| Compound | Space group | Case | Method | Result |
|---|---|---|---|---|
| LiTl$_{2}$TiCl$_{6}$ | - | (10$\bar{1}$0) thin film, ≈12-Å-thick layer with the outermost Cl substituted by I, indices in the ordered crystal's lattice basis | DFT-PBEsol | workfunction 4.20 eV |
| rhombohedral LaBiO$_{3}$(0001) surface | R$\bar{3}$ | 9.9-Å-thick slab | SCAN | electron affinity (EA) 0.58 eV |
| hexagonal FePt$_{2}$(10$\bar{1}$0) surface | P6$_{3}$/mmc | 14.9-Å-thick slab | DFT-r2SCAN | mean nearest-neighbor separation 2.522 Å; film thickness t from the outermost nuclear positions 13.60 Å; shortest interatomic distance d$_{min}$ 2.407 Å |
| tetragonal ordered In$_{0.5}$Ga$_{0.5}$S | I4/mcm | - | PET-OMat-S (machine-learned potential) | enthalpy of formation -0.54 eV atom⁻¹ |
| orthorhombic Cu$_{3}$BiS$_{4}$ | Pmn2$_{1}$ | tin substituting for bismuth (Sn$_\text{Bi}$), substitution level 1/4 | PET-MAD-S 1.6 (machine-learned potential) | substitutional energy -1.11 eV |
| CaRuCuSi$_{2}$ | - | (100) thin film, approximately 8 Å thick, with Mg on the outermost Ca sites | HSE12s | calculated bandgap energy 0.00 eV |
| KZrF5 | Immm | (001) surface, 13.7 Å film | DFT-r2SCAN | ionization potential (IP) 9.81 eV |
| K3HfTa2O9 | P-3m1 | neutral C interstitial, 45-atom cell | DFT-r2SCAN | maximum host-atom displacement Δr$_{max}$ 0.639 Å |